{"compound": "pair of neutral Zr and Lu atoms in vacuum", "system": "μ < 0 if Lu is δ−, lowest-energy electronic solution found", "method": "scalar-relativistic r2SCAN", "dipole moment at a separation of 0.35 Å [D]": -2.27, "dipole moment at a separation of 0.4 Å [D]": 0.13, "dipole moment at a separation of 0.45 Å [D]": 3.08, "dipole moment at a separation of 0.5 Å [D]": 0.75, "dipole moment at a separation of 0.6 Å [D]": -0.89, "dipole moment at a separation of 0.7 Å [D]": -1.23}
{"compound": "gaseous SiF4(NMe3)", "method": "PBE0-D3(BJ)", "total dipole moment [D]": 6.05, "HOMO energy, E_HOMO [eV]": -9.01, "calculated HOMO/LUMO gap, ΔE_H-L [eV]": 8.57, "zero point energy [kJ mol⁻¹]": 360.3, "absolute entropy at 298 K (standard state) [J/(mol K)]": 402, "harmonic frequency of the strongest IR band [1/cm]": 946}
{"compound": "gaseous Ru(CO)4(PMe3)", "system": "name: tetracarbonyl(trimethylphosphine)ruthenium", "method": "ωB97M-V without VV10//ωB97X-D3(BJ)", "permanent electric dipole moment [D]": 5.01}
{"compound": "pair of neutral Li and Ru atoms in vacuum", "system": "μ < 0 if Ru is δ−, lowest-energy electronic solution found", "method": "scalar-relativistic r2SCAN", "dipole moment at a separation of 1.4 Å [D]": -0.01, "dipole moment at a separation of 1.5 Å [D]": -2.48, "dipole moment at a separation of 1.6 Å [D]": -2.41, "dipole moment at a separation of 1.8 Å [D]": -2.98, "dipole moment at a separation of 2 Å [D]": -3.25}
{"compound": "gaseous Al(SiH2Cl)Cl2", "method": "ωB97X-D3(BJ)", "magnitude of the dipole moment [D]": 1.29}
{"compound": "gaseous WO(SiH2F)F3", "method": "ωB97X-D3(BJ)", "magnitude of the dipole moment [D]": 1.09}
{"compound": "gaseous NMe2Pr", "system": "name: N,N-dimethylpropylamine", "method": "ωB97M-V without VV10//ωB97X-D3(BJ)", "permanent electric dipole moment [D]": 0.54, "static isotropic electronic polarizability α_iso [Å3]": 11.3}
{"compound": "gaseous Zr(CH2SiH2CH2SiH2N(CH3)2)(N(CH3)2)3", "method": "ωB97X-D3(BJ)", "magnitude of the dipole moment [D]": 3.00}
{"compound": "pair of neutral Rh and Pb atoms in vacuum", "system": "μ < 0 if Pb is δ−, lowest-energy electronic solution found", "method": "scalar-relativistic r2SCAN", "dipole moment at a separation of 0.4 Å [D]": -0.47, "dipole moment at a separation of 0.45 Å [D]": -3.48, "dipole moment at a separation of 0.5 Å [D]": -0.71, "dipole moment at a separation of 0.6 Å [D]": 2.71, "dipole moment at a separation of 0.7 Å [D]": 3.00, "dipole moment at a separation of 0.8 Å [D]": 2.34}
{"compound": "pair of neutral Si and Pb atoms in vacuum", "system": "μ < 0 if Pb is δ−, lowest-energy electronic solution found", "method": "scalar-relativistic r2SCAN", "dipole moment at a separation of 0.6 Å [D]": -0.43, "dipole moment at a separation of 0.7 Å [D]": -1.81, "dipole moment at a separation of 0.8 Å [D]": -0.94, "dipole moment at a separation of 0.9 Å [D]": 0.00, "dipole moment at a separation of 1 Å [D]": 0.26, "dipole moment at a separation of 1.1 Å [D]": 0.34}
{"compound": "pair of neutral Sc and Re atoms in vacuum", "system": "μ < 0 if Re is δ−, lowest-energy electronic solution found", "method": "scalar-relativistic r2SCAN", "dipole moment at a separation of 0.7 Å [D]": -1.20, "dipole moment at a separation of 0.8 Å [D]": -0.41, "dipole moment at a separation of 0.9 Å [D]": 0.44, "dipole moment at a separation of 1 Å [D]": 0.78, "dipole moment at a separation of 1.1 Å [D]": 0.59, "dipole moment at a separation of 1.2 Å [D]": 0.12}
{"compound": "pair of neutral V and Ta atoms in vacuum", "system": "μ < 0 if Ta is δ−, lowest-energy electronic solution found", "method": "scalar-relativistic r2SCAN", "dipole moment at a separation of 0.7 Å [D]": -2.10, "dipole moment at a separation of 0.8 Å [D]": -0.68, "dipole moment at a separation of 0.9 Å [D]": -0.23, "dipole moment at a separation of 1 Å [D]": -0.13, "dipole moment at a separation of 1.1 Å [D]": -0.15, "dipole moment at a separation of 1.2 Å [D]": -0.20}
{"compound": "gaseous SbHBr", "system": "name: bromohydridoantimony", "method": "ωB97M-V without VV10//ωB97X-D3(BJ)", "permanent electric dipole moment [D]": 2.03}
{"compound": "gaseous VCl3(NCO)", "method": "PBE0-D3(BJ)", "total dipole moment [D]": 0.17, "HOMO energy, E_HOMO [eV]": -7.94, "calculated HOMO/LUMO gap, ΔE_H-L [eV]": 3.19, "zero point energy [kJ mol⁻¹]": 46.3, "absolute entropy at 298 K (standard state) [J/(mol K)]": 415, "harmonic frequency of the strongest IR band [1/cm]": 2344}
{"compound": "pair of neutral Ge and Rh atoms in vacuum", "system": "μ < 0 if Rh is δ−, lowest-energy electronic solution found", "method": "scalar-relativistic r2SCAN", "dipole moment at a separation of 0.3 Å [D]": -2.46, "dipole moment at a separation of 0.35 Å [D]": -0.55, "dipole moment at a separation of 0.4 Å [D]": 0.05, "dipole moment at a separation of 0.45 Å [D]": 1.95, "dipole moment at a separation of 0.5 Å [D]": -1.17, "dipole moment at a separation of 0.6 Å [D]": -2.15}
{"compound": "gaseous LiH", "method": "PBE0-D3(BJ)", "total dipole moment [D]": 5.76, "HOMO energy, E_HOMO [eV]": -5.44, "calculated HOMO/LUMO gap, ΔE_H-L [eV]": 4.33, "zero point energy [kJ mol⁻¹]": 8.4, "absolute entropy at 298 K (standard state) [J/(mol K)]": 171, "harmonic frequency of the strongest IR band [1/cm]": 1406}
{"compound": "pair of neutral B and Fe atoms in vacuum", "system": "μ < 0 if Fe is δ−, lowest-energy electronic solution found", "method": "scalar-relativistic r2SCAN", "dipole moment at a separation of 0.8 Å [D]": 0.35, "dipole moment at a separation of 0.9 Å [D]": 1.24, "dipole moment at a separation of 1 Å [D]": 2.37, "dipole moment at a separation of 1.1 Å [D]": 2.99, "dipole moment at a separation of 1.2 Å [D]": 3.40, "dipole moment at a separation of 1.3 Å [D]": 3.70}
{"compound": "gaseous Ga(C9H22N3Si)(Me)2 (C9H22N3Si has SMILES [CH2-][Si](C)(C)C1N(C)CN(C)CN1C)", "system": "from the crystal with space group P21/c, 4 formula units per primitive cell", "method": "rev-vdW-DF2", "dipole moment magnitude [D]": 3.45, "Ga-C bond length (avg.) [angstrom]": 2.001, "Ga-N bond length (avg.) [angstrom]": 2.195}
{"compound": "pair of neutral Ga and As atoms in vacuum", "system": "μ < 0 if As is δ−, lowest-energy electronic solution found", "method": "scalar-relativistic r2SCAN", "dipole moment at a separation of 2 Å [D]": -1.18, "dipole moment at a separation of 2.2 Å [D]": -1.59}
{"compound": "gaseous Co(guan)2", "system": "guan: N,N'-diisopropyl-2-dimethylamidoguanidinato", "method": "PBE0-D3(BJ)", "remark": "a ground state's spin is unsure", "total dipole moment [D]": 0.12, "HOMO energy, E_HOMO [eV]": -5.42, "calculated HOMO/LUMO gap, ΔE_H-L [eV]": 5.17, "zero point energy [kJ mol⁻¹]": 1520.8, "absolute entropy at 298 K (standard state) [J/(mol K)]": 838, "harmonic frequency of the strongest IR band [1/cm]": 1528}
{"compound": "gaseous Sn(SiHCl2)Cl3", "method": "ωB97X-D3(BJ)", "magnitude of the dipole moment [D]": 2.95}
{"compound": "pair of neutral Se and W atoms in vacuum", "system": "μ < 0 if W is δ−, lowest-energy electronic solution found", "method": "scalar-relativistic r2SCAN", "dipole moment at a separation of 0.35 Å [D]": 1.96, "dipole moment at a separation of 0.4 Å [D]": 0.78, "dipole moment at a separation of 0.45 Å [D]": 1.90, "dipole moment at a separation of 0.5 Å [D]": -2.74, "dipole moment at a separation of 0.6 Å [D]": -3.56, "dipole moment at a separation of 0.7 Å [D]": -3.28}
{"compound": "gaseous Rh(PMe3)", "system": "name: (trimethylphosphine)rhodium", "method": "ωB97M-V without VV10//ωB97X-D3(BJ)", "permanent electric dipole moment [D]": 0.79}
{"compound": "gaseous Ir(hfac)3", "system": "from the crystal with space group P21/c, 4 formula units per primitive cell, hypothetical packing copied from the Cr analogue", "method": "rev-vdW-DF2", "dipole moment magnitude [D]": 0.04, "Ir-O bond length (avg.) [angstrom]": 2.009}
{"compound": "gaseous YCp2F", "method": "PBE0-D3(BJ)", "total dipole moment [D]": 2.06, "HOMO energy, E_HOMO [eV]": -6.65, "calculated HOMO/LUMO gap, ΔE_H-L [eV]": 5.23, "zero point energy [kJ mol⁻¹]": 443.8, "absolute entropy at 298 K (standard state) [J/(mol K)]": 458, "harmonic frequency of the strongest IR band [1/cm]": 798}
{"compound": "gaseous CoHBr", "method": "PBE0-D3(BJ)", "total dipole moment [D]": 1.57, "HOMO energy, E_HOMO [eV]": -8.12, "calculated HOMO/LUMO gap, ΔE_H-L [eV]": 4.18, "zero point energy [kJ mol⁻¹]": 15.9, "absolute entropy at 298 K (standard state) [J/(mol K)]": 272, "harmonic frequency of the strongest IR band [1/cm]": 1880}
{"compound": "gaseous Hf(C5Me5)(iPr-famd)Cl2", "system": "from the crystal with space group P212121, 4 formula units per primitive cell, hypothetical packing copied from the Zr analogue, an ordered model of a disordered crystal", "method": "rev-vdW-DF2", "dipole moment magnitude [D]": 4.84, "Hf-Cl bond length (avg.) [angstrom]": 2.399, "Hf-N bond length (avg.) [angstrom]": 2.220, "Hf-C bond length (avg.) [angstrom]": 2.488}
{"compound": "gaseous Ti(SiMe3)(NMe2)3", "method": "PBE0-D3(BJ)", "total dipole moment [D]": 2.39, "HOMO energy, E_HOMO [eV]": -5.59, "calculated HOMO/LUMO gap, ΔE_H-L [eV]": 5.01, "zero point energy [kJ mol⁻¹]": 935.8, "absolute entropy at 298 K (standard state) [J/(mol K)]": 662, "harmonic frequency of the strongest IR band [1/cm]": 2978}
{"compound": "gaseous CuC13H27N2O, the monomer of Cu2(C9H18N2)2(OtBu)2 (C9H18N2 has SMILES CC(C)N1[C-]=[N+](C(C)C)CC1)", "system": "from the crystal with space group P21/c, 2 formula units per primitive cell", "method": "rev-vdW-DF2", "dipole moment magnitude [D]": 8.09}
{"compound": "pair of neutral Ar and Cr atoms in vacuum", "system": "μ < 0 if Cr is δ−, lowest-energy electronic solution found", "method": "scalar-relativistic r2SCAN", "dipole moment at a separation of 1.1 Å [D]": 1.13, "dipole moment at a separation of 1.2 Å [D]": 1.23, "dipole moment at a separation of 1.3 Å [D]": 1.00, "dipole moment at a separation of 1.4 Å [D]": 0.60, "dipole moment at a separation of 1.5 Å [D]": 0.08, "dipole moment at a separation of 1.6 Å [D]": -0.60}
{"compound": "gaseous SnCl2", "system": "name: tin dichloride", "method": "ωB97M-V without VV10//ωB97X-D3(BJ)", "permanent electric dipole moment [D]": 3.19}
{"compound": "gaseous Pt(CO)3(PH3)", "system": "name: tricarbonyl(phosphine)platinum", "method": "ωB97M-V without VV10//ωB97X-D3(BJ)", "permanent electric dipole moment [D]": 2.84}